formula & method & remark & d_min(adatom–N) at the saddle point of the lowest-energy hopping path [Å] & height above the topmost atom of the clean surface at the saddle point of the lowest-barrier hop [Å] & Bader partial charge at the lowest-barrier hop's transition state [e] & absolute Hirshfeld spin moment of the adatom at the saddle point of the easiest hop [μB] \\
\hline
a single Na adatom on bare TiN(100) & r2SCAN+rVV10 & the program warned about an electronic state & 2.98 & 2.61 & 0.46 & 0.34 \\